Task: estimate the r2SCAN result for MoCuAl (space group #74).
Answer: ρ(300 K) 37.0 micro-ohm cm

Task: estimate the rVV10 result for TiN2O6F2 (space group P-3).
Answer: minimum optical phonon frequency ω_min at the Γ point (imaginary modes negative) 119.9 cm^-1

Q: What does LDA give for Li₃PSe₄ (space group #215)?
A: The minimum optical phonon frequency ω_min at the Γ point (imaginary modes negative) is 47.25 cm^-1, the average electronic part of the relative permittivity is 3.427, the static refractive index n(0) averaged over directions is 1.851 and the optical anisotropy Δn (ne − no) is 0.000.

Task: estimate the HISS result for ZnHgS2 (space group Pmn21).
Answer: me* 0.17 m_e

Task: estimate the AM05 result for TaNbCo6 (space group Fm-3m) (+3% biaxial strain in the (110) plane).
Answer: average DOS within approximately ±0.2 eV of the Fermi level 1.146 states/eV per atom

Task: estimate the r2SCAN result for Rb₂MoF₄Br₂ (space group #139).
Answer: minimum optical phonon frequency ω_min at the Γ point (imaginary modes negative) -78.85 cm^-1

Task: estimate the BEEF-vdW result for TiNbNi8Ga2 (space group P-1).
Answer: V/N 12.5 Å³ per atom

Q: What does rigid-ion Morse (force field) give for perovskite GdScO₃ (+3% [100] uniaxial strain)?
A: The minimum optical phonon frequency ω_min at the Γ point (imaginary modes negative) is 63.18 cm^-1.

Task: estimate the HLE16 result for AlSc3O6 (space group R3) (remark: doubtful).
Answer: hole effective mass (harmonic mean over directions) 2.028 m_e

Task: estimate the vdW-DF result for alpha-Ti (space group #194) ((101̄0) in-plane biaxial strain of -1.2%).
Answer: minimum optical phonon frequency ω_min at the Γ point (imaginary modes negative) 134.2 cm^-1

Task: estimate the Tersoff (force field) result for Ge₃Si₁₁ (space group #160) (+2.4% [11̄00] uniaxial strain, lateral dimensions fixed).
Answer: total energy per atom referenced to zero strain 6.281 meV atom⁻¹ and uniaxial stress (tension positive) 4.028 GPa

Task: estimate the HSEsol result for AlBN₂ (space group #156) ((0001) in-plane biaxial strain of +1%).
Answer: theoretical smallest valence-to-conduction band gap at the same k-point 6.373 eV

Task: estimate the PBEsol result for Cs₂NbO₃F (space group #107).
Answer: V/N 18.2 Å³ per atom

Task: estimate the PET-MAD-S 1.6 (machine-learned potential) result for Cd₆ZnS₇ (space group #160).
Answer: V/N 24.5 Å³ per atom

Q: What does PBEsol give for TiRh₂Al₃ (space group #123) ((001) in-plane biaxial strain of +0.75%)?
A: The average DOS within approximately ±0.2 eV of the Fermi level is 0.404 states/eV per atom, the total energy per atom referenced to zero strain is 1.017 meV atom⁻¹ and the average in-plane stress (tensile positive) is 1.710 GPa.

Task: estimate the HSE06+D3(BJ) result for ZrPtS₂Se₂ (space group #156) (remark: doubtful: it includes the strain energy of another functional's geometry).
Answer: formation enthalpy -1.06 eV atom⁻¹

Task: estimate the HSE06 result for TiPdAu (space group #107) (ε_biax = -1.5% in the (110) plane, all other strains zero).
Answer: minimum optical phonon frequency ω_min at the Γ point (imaginary modes negative) 140.1 cm^-1

Q: What does r2SCAN give for Y₂GaGe (space group #38)?
A: The average DOS within approximately ±0.2 eV of the Fermi level is 0.606 states/eV per atom, the mean Fermi velocity ⟨vF⟩ is 3.670 10⁵ m/s, the polarization-averaged intraband plasma energy is 3.388 eV and the orientationally averaged ρλ figure of merit is 18.26 10⁻¹⁶ Ω m².

Task: estimate the r2SCAN result for NiSn (space group P63/mmc) (+0.75% uniaxial strain along [0001]).
Answer: minimum optical phonon frequency ω_min at the Γ point (imaginary modes negative) 134.7 cm^-1

Task: estimate the rVV10 result for GaBr (space group #63).
Answer: length of lattice vector a 3.940 angstrom, length of lattice vector b 12.90 angstrom, lattice constant c 4.740 angstrom, mass density 4.123 g/cc, mean nearest-neighbour (NN) spacing 2.563 angstrom and average distance d_avg from Br to the 2 nearest atoms 2.613 angstrom

Q: What does N12-SX give for Mg₂HgZn₃S₆ (space group #156)?
A: The theoretical smallest valence-to-conduction band gap at the same k-point is 2.178 eV.

Task: estimate the r2SCAN result for Sc2HfTe4 (space group Cmmm).
Answer: formation enthalpy -1.22 eV atom⁻¹

Task: estimate the HSE12s result for WSi (space group #198) (in the unit cell of CrSi).
Answer: minimum optical phonon frequency ω_min at the Γ point (imaginary modes negative) 131.4 cm^-1

Task: estimate the PBEsol result for HgO (space group #186) (in the unit cell of CdO).
Answer: average DOS within approximately ±0.2 eV of the Fermi level 0.097 states/eV per atom